Crystal & Symmetry & System & Method & Remark & Result \\
\hline
monoclinic Na2LaInSe4 & P2/m & - & DFT-r2SCAN & - & computed energy gap 0.99 eV \\
orthorhombic BaSrRhH5 & Imm2 & +1.2% uniaxial strain along [100] & SevenNet-l3i5 (machine-learned potential) & - & cell volume per atom 15.2 Å^3/atom \\
Ca2CrI6 & P-31m & at 1 GPa & PBEsol+SOC & - & net magnetization 0.45 μ_B/atom \\
hexagonal Mg2ZnBN3 & P63/mmc & -2.25% biaxial strain in the (0001) plane, other dimensions held & PET-OMat-S (machine-learned potential) & - & E(ε) − E(0) 11.10 meV/atom; direction-averaged in-plane stress σip (positive for tension) -6.665 GPa \\
monoclinic MgPb2Sn3Te5Se & Cm & - & DFT-r2SCAN & - & formation energy from the elements -0.47 eV atom⁻¹ \\
Au5Cu4Ge2Sb & P3m1 & - & DFT-r2SCAN & - & N(E) within ~0.4 eV of EF 0.340 states/eV per atom \\
NaLiV2S4 & P-3m1 & - & r2SCAN+D3(BJ) & - & orientationally averaged effective hole mass (harmonic average) 1.042 m_0 \\
PuTe & Pm-3m & - & DFT-PBEsol & - & N(E) within ~0.2 eV of EF 2.208 states/eV per atom; average vF 0.893 10⁵ m/s; degree of spin polarisation around EF 94.31 %; modulus of rigidity (Hill average) 38.26 GPa; Hill-averaged Young's modulus 96.49 GPa; second-order elastic constant C11 116.5 GPa \\
rhombohedral GeMg3O4 & R-3m & - & PBEsol+U & - & computed minimum direct energy gap 2.450 eV \\
C7H9NO6S & P-1 & at 0.5 GPa & rev-vdW-DF2 & - & computed minimum direct energy gap 3.281 eV \\
orthorhombic Pt5ZnAl2 & Cmmm & on the lattice of Ni5ZnAl2 & WC & - & N(E) within ~0.2 eV of EF 0.121 states/eV per atom \\
LaZr2Ru2 & I4/mmm & - & BEEF-vdW & - & formation energy from the elements -0.34 eV atom⁻¹ \\
trigonal WMo2S2Se2Te2 & P3m1 & -3% biaxial strain in the (0001) plane, other dimensions held & rVV10 & doubtful: the gap is so narrow that the bands may be crossed or inverted & computed energy gap 0.03 eV \\
orthorhombic CoB & Pnma & +3% shear strain between [100] and [010] & DFT-r2SCAN & - & mean nearest-neighbour distance 1.948 Å; shortest Co–neighbor distance in the first coordination shell 2.065 Å; longest Co–X distance (X = first-shell neighbor) 2.162 Å \\
rhombohedral WTa2Co & R-3m & - & EAM (force field) & - & lowest optical phonon frequency at Γ (imaginary shown as negative) 27.60 cm-1 \\
orthorhombic Ge4H11NO2Te & Pmn21 & - & TPSS & doubtful: it includes the strain energy of another functional's geometry & formation energy from the elements 0.04 eV atom⁻¹ \\
orthorhombic BaSrB2F10 & Imm2 & - & DFT-PBEsol & - & formation energy from the elements -3.36 eV atom⁻¹ \\
HfTeSe4 & C2/m & - & r2SCAN+D3(BJ) & - & formation energy from the elements -0.77 eV atom⁻¹ \\
tetragonal Cs2RbFeF6 & I4/m & - & PET-OMat-S (machine-learned potential) & - & B0 31 GPa \\
molybdite (MoO3) & - & +2.4% biaxial strain in the (010) plane, other dimensions held & r2SCAN+rVV10 & - & mean nearest-neighbour distance 1.759 Å; shortest O–neighbor distance in the first coordination shell 1.675 Å; longest O–X distance (X = first-shell neighbor) 1.948 Å \\
tetragonal SrAg2SnSe4 & I-42m & - & DFT (LDA) & - & N(E) within ~0.2 eV of EF 0.068 states/eV per atom \\
monoclinic Pb2HgZnSe4 & Pm & - & DFT-HSE06 & - & computed energy gap 1.66 eV \\
orthorhombic Cr2Ni2AgAu3 & Fmmm & - & DFT-PBEsol & - & formation energy from the elements 0.19 eV atom⁻¹ \\
rhombohedral MgSc2GeO6 & R3 & - & DFT-r2SCAN & - & modulus of rigidity (Hill average) 90.71 GPa; Hill-averaged Young's modulus 231.6 GPa; second-order elastic constant C11 331.6 GPa; second-order elastic constant C12 150.5 GPa; second-order elastic constant C13 95.09 GPa \\